Within r2SCAN, a GaCu2RhSc4(10-10) slab (R-3m) (film thickness 6.6 Å) is found to have an average distance from each atom to its closest neighbor of 2.663 Å, an extent of the slab's atomic coordinates along the surface normal of 5.354 Å and a minimum nearest-neighbour distance of 2.512 Å.
Within r2SCAN+rVV10, a 2D slab of Si2Te3 (P-31m) (2-layer) is found to have an average distance from each atom to its closest neighbor of 2.532 Å, a thickness t measured between outermost atomic centres of 10.70 Å and an average interlayer distance d of 7.064 Å.
Within r2SCAN+D3(BJ), a 2D slab of ordered WSe1.5Te0.5 (P2/m) (1 ML) is found to have an average distance from each atom to its closest neighbor of 2.560 Å, a thickness t measured between outermost atomic centres of 3.540 Å, a unit-cell parameter a of 3.360 Å and a b-axis lattice constant of 5.807 Å.
a CuNi(001) slab (C2/m) (film thickness 11.5 Å) was studied in PBEsol, where its average distance from each atom to its closest neighbor equals 2.412 Å, its extent of the slab's atomic coordinates along the surface normal equals 10.84 Å and its minimum nearest-neighbour distance equals 2.374 Å.
an ordered In0.5Al0.5S(010) slab (Ima2) (film thickness 18.0 Å) was studied in HSE06, where its average distance from each atom to its closest neighbor equals 2.359 Å, its extent of the slab's atomic coordinates along the surface normal equals 16.76 Å and its minimum nearest-neighbour distance equals 2.148 Å.
Within r2SCAN, an In2Ba3Ge2(100) slab (Immm) (film thickness 8.9 Å) is found to have an average distance from each atom to its closest neighbor of 3.054 Å, an extent of the slab's atomic coordinates along the surface normal of 8.080 Å and a minimum nearest-neighbour distance of 2.600 Å.
Within PBEsol, a (001) slab of Sn4CdSe5 (~15 Å slab cut parallel to {100} of the cubic parent structure, with S occupying the outermost Se sites) is found to have an average distance from each atom to its closest neighbor of 2.784 Å, a thickness t measured between outermost atomic centres of 11.50 Å and a nearest-neighbour distance from a substitution site to the rest of the slab of 2.687 Å.
a ZrSnBr6(11-20) slab (R-3) (film thickness 6.8 Å) was studied in r2SCAN, where its average distance from each atom to its closest neighbor equals 2.550 Å, its extent of the slab's atomic coordinates along the surface normal equals 6.147 Å and its minimum nearest-neighbour distance equals 2.465 Å.
a Co3Ti2Sc(101) slab (P4/mmm) (film thickness 11.3 Å) was studied in r2SCAN (remark: doubtful), where its average distance from each atom to its closest neighbor equals 2.518 Å, its extent of the slab's atomic coordinates along the surface normal equals 10.21 Å and its minimum nearest-neighbour distance equals 2.360 Å.
Within PBEsol, a (001) slab of Sn2RuY (approximately 11 Å thick, indexed in the ordered unit cell, with Ga on the outermost Sn sites) is found to have an average distance from each atom to its closest neighbor of 2.679 Å, a thickness t measured between outermost atomic centres of 9.896 Å and a nearest-neighbour distance from a substitution site to the rest of the slab of 2.481 Å.
a paramontroseite VO2(100) slab (film thickness 9.3 Å) was studied in r2SCAN, where its average distance from each atom to its closest neighbor equals 1.811 Å, its extent of the slab's atomic coordinates along the surface normal equals 8.812 Å and its minimum nearest-neighbour distance equals 1.750 Å.
an ordered Ga0.6Al0.4P0.2Sb0.8(11-20) slab (R3m) (film thickness 8.5 Å) was studied in r2SCAN, where its average distance from each atom to its closest neighbor equals 2.555 Å, its extent of the slab's atomic coordinates along the surface normal equals 7.213 Å and its minimum nearest-neighbour distance equals 2.318 Å.
Within PBEsol, a Fe8Si(101) slab (I4/mmm) (film thickness 12.5 Å) is found to have an average distance from each atom to its closest neighbor of 2.378 Å, an extent of the slab's atomic coordinates along the surface normal of 12.26 Å and a minimum nearest-neighbour distance of 2.351 Å.
A (110) film of Ti4AgZn (about 8 Å thick, with Li for the outermost Ag) was studied in PBEsol, where its average distance from each atom to its closest neighbor equals 2.698 Å, its thickness t measured between outermost atomic centres equals 6.585 Å and its nearest-neighbour distance from a substitution site to the rest of the slab equals 2.950 Å.
The (110) surface of Mg3ScNi4 (P4/mmm) (8.7 Å film) was studied in r2SCAN, where its average distance from each atom to its closest neighbor equals 2.555 Å, its extent of the slab's atomic coordinates along the surface normal equals 6.997 Å and its minimum nearest-neighbour distance equals 2.479 Å.
A (11-20) slab of AlV2C (approximately 7 Å thick, indexed in the ordered unit cell, with Sn on the outermost Al sites) was studied in PBEsol, where its average distance from each atom to its closest neighbor equals 2.126 Å, its thickness t measured between outermost atomic centres equals 6.109 Å and its nearest-neighbour distance from a substitution site to the rest of the slab equals 2.719 Å.
Within PBEsol, a Ruddlesden-Popper TiSr2O4(001) slab (film thickness 18.8 Å) is found to have an average distance from each atom to its closest neighbor of 2.114 Å, an extent of the slab's atomic coordinates along the surface normal of 16.47 Å and a minimum nearest-neighbour distance of 1.938 Å.
The (100) surface of VRuNiGa (I-4m2) (7.6 Å film) was studied in r2SCAN, where its average distance from each atom to its closest neighbor equals 2.427 Å, its extent of the slab's atomic coordinates along the surface normal equals 6.206 Å and its minimum nearest-neighbour distance equals 2.316 Å.
The (110) surface of Y3Zn2Ga (P4/mmm) (5.0 Å film) was studied in r2SCAN, where its average distance from each atom to its closest neighbor equals 2.959 Å, its extent of the slab's atomic coordinates along the surface normal equals 2.766 Å and its minimum nearest-neighbour distance equals 2.920 Å.
Within PBEsol, a Ni4CoSc5(110) slab (P4/mmm) (film thickness 8.8 Å) is found to have an average distance from each atom to its closest neighbor of 2.561 Å, an extent of the slab's atomic coordinates along the surface normal of 6.727 Å and a minimum nearest-neighbour distance of 2.462 Å.
Within PBEsol, a (100) slab of AlCuCa (approximately 14 Å thick, indexed in the ordered unit cell, with Zn on the outermost Cu sites) is found to have an average distance from each atom to its closest neighbor of 2.667 Å, a thickness t measured between outermost atomic centres of 13.54 Å and a nearest-neighbour distance from a substitution site to the rest of the slab of 2.461 Å.
The (11-20) surface of SrRuOsO6 (P312) (7.9 Å film) was studied in PBEsol, where its average distance from each atom to its closest neighbor equals 1.918 Å, its extent of the slab's atomic coordinates along the surface normal equals 7.607 Å and its minimum nearest-neighbour distance equals 1.740 Å.
an AgPd4(010) slab (Immm) (film thickness 7.8 Å) was studied in r2SCAN, where its average distance from each atom to its closest neighbor equals 2.724 Å, its extent of the slab's atomic coordinates along the surface normal equals 6.195 Å and its minimum nearest-neighbour distance equals 2.685 Å.
The (100) surface of Zr3TiN4 (I4/mmm) (9.0 Å film) was studied in r2SCAN, where its average distance from each atom to its closest neighbor equals 2.144 Å, its extent of the slab's atomic coordinates along the surface normal equals 6.858 Å and its minimum nearest-neighbour distance equals 2.012 Å.